Computed values

Within LDA, polar o-ZrO2 co-doped with cation-site Y (6.25%) and anion-site Cl (3.12%) (relaxed lattice parameters and positions (zero stress), one Zr30Y2O62Cl2 SQS, no configurational averaging) (remark: not checked against measurements) is found to have a mean high-frequency relative permittivity of 5.50.
Within HSE06, monoclinic (P21/c) ZrO2 with Mg on 6.25% of the cation sites and Ta on 12.5% of the cation sites (stress-free, one quasi-random Zr26Ta4Mg2O64 cell) (remark: not checked against measurements) is found to have a mean high-frequency relative permittivity of 4.51.
Pca2₁ HfO2 with Sr on 3.12% and Mo on 3.12% of the cation sites (relaxed lattice parameters and positions (zero stress), one Hf30SrMoO64 SQS, no configurational averaging) was studied in PBEsol (remark: not checked against measurements), where its mean high-frequency relative permittivity equals 5.27.
Within LDA, Hf0.5Zr0.5O2 in the monoclinic P21/c phase with cation-site fractions of 6.25% Gd and 3.12% Ti and a compensating O-site vacancy fraction of 1.56% (relaxed lattice parameters and positions (zero stress), one Zr15Hf14Gd2TiO63 SQS, no configurational averaging) (remark: not checked against measurements) is found to have a mean high-frequency relative permittivity of 5.13.
the P21/c monoclinic phase of Hf0.5Zr0.5O2 with Ca dopants on 3.12% of cation sites and W co-dopants on 3.12% (relaxed lattice parameters and positions (zero stress), one Hf15Zr15CaWO64 SQS, no configurational averaging) was studied in r²SCAN+rVV10 (remark: not checked against measurements), where its mean high-frequency relative permittivity equals 4.79.
Se-for-anion substituted Pca21 HfO2, 3.12% of the anion sites (Hf32O62Se2 supercell, cell shape and volume relaxed to zero stress) was studied in LDA (remark: not checked against measurements), where its mean high-frequency relative permittivity equals 5.50.
Al-doped tetragonal (P42/nmc) ZrO2 with Al on 12.5% of cation sites and compensating vacancies on 3.12% of O sites (in-plane lattice fixed to the polar phase's (001) plane at +2% biaxial strain, most stable orientation of this phase, one Zr28Al4O62 special quasirandom structure) was studied in r²SCAN+rVV10 (remark: not checked against measurements; the tetragonal cell is distorted, and is tetragonal only on average), where its mean high-frequency relative permittivity equals 4.70.
Sr/Ta co-doped tetragonal HfO2 (P42/nmc) with 3.12% Sr and 6.25% Ta on the cation sites (relaxed lattice parameters and positions (zero stress), one Hf29Ta2SrO64 SQS, no configurational averaging) was studied in r²SCAN (remark: not checked against measurements; the tetragonal cell is distorted, and is tetragonal only on average), where its mean high-frequency relative permittivity equals 4.77.
Within r²SCAN, tetragonal P42/nmc Hf0.5Zr0.5O2 with Sc substituting 3.12% of the cation sites and F substituting 1.56% of the anion sites (relaxed lattice parameters and positions (zero stress), one Zr16Hf15ScO63F SQS, no configurational averaging) (remark: not checked against measurements) is found to have a mean high-frequency relative permittivity of 4.87.
the P21/c monoclinic phase of HfO2 with Si dopants on 6.25% of cation sites and Ti co-dopants on 6.25% (relaxed lattice parameters and positions (zero stress), one Hf28Si2Ti2O64 SQS, no configurational averaging) was studied in PBEsol (remark: not checked against measurements; a more distorted form of the stress-free monoclinic phase is lower), where its mean high-frequency relative permittivity equals 5.03.
Within r²SCAN, cation-anion co-doped m-Hf0.5Zr0.5O2 (P21/c), Y on 6.25% of cation sites, H on 3.12% of anion sites (relaxed lattice parameters and positions (zero stress), one Hf15Zr15Y2O62H2 SQS, no configurational averaging) (remark: not checked against measurements) is found to have a mean high-frequency relative permittivity of 4.65.
Within HSE06, the P21/c monoclinic phase of ZrO2 with Ba dopants on 6.25% of cation sites and Ta co-dopants on 12.5% (relaxed lattice parameters and positions (zero stress), one Zr26Ta4Ba2O64 SQS, no configurational averaging) (remark: not checked against measurements; the monoclinic phase is strongly distorted) is found to have a mean high-frequency relative permittivity of 4.50.